Simulation summary

WSSe, neutral Se vacancy (site 3 of 3) in a sheet, 27-atom cell, from the pure elements; PET-OMat-S (machine-learned potential); defect formation enthalpy ΔH_f: 2.67 eV
monoclinic YScNb₂O₈ [No. 3]; r2SCAN+rVV10; calculated electronic band gap: 3.79 eV
(112̄0) trigonal Cd₂SeTe surface [No. 156], 9.1 Å thick; RPBE (remark: doubtful: it includes the strain energy of another functional's geometry); surface energy: 0.09 J m⁻²
Ga2SeS, sheet; DFT-PBE (remark: doubtful); E_vac − E_VBM: 6.18 eV
(112̄0) rhombohedral In₃Al₂P₄As surface [No. 160], 8.1 Å thick; DFT (LDA); average nearest-neighbor distance: 2.412 Å; slab thickness d between the centres of the outermost atoms: 7.125 Å; shortest nearest-neighbor distance: 2.317 Å
hexagonal InTe (indium monotelluride) [No. 194]; DFT (LDA); DOS within ~0.2 eV of E_F: 0.359 states/eV per atom
CdCoBr₄, two-dimensional crystal; DFT-PBE; EA: 5.76 eV
TiO2 [P6222], (11-20) surface, 12.4 Å film; DFT-r2SCAN; surface energy: 0.75 J m⁻² [experimental value: TiO2 (rutile, P42/mnm): mean surface energy 2.2 J/m² (calorimetry)]
monoclinic MoSeTe [No. 11], two-dimensional crystal, number of layers: 5; r2SCAN+D3(BJ); workfunction: 4.79 eV
Si2CN4 [Aea2], (100) surface, 8.3 Å film; DFT-PBEsol; surface energy: 1.30 J m⁻²
(112̄0) trigonal Ni₂Cu surface [No. 164], 5.0 Å thick; MEAM (force field); surface energy: 1.77 J m⁻²
hexagonal BN (boron nitride) [No. 187], two-dimensional crystal, number of layers: 2; GLLB-SC; direction-averaged hole mass m_h (harmonic mean): 3.120 m_0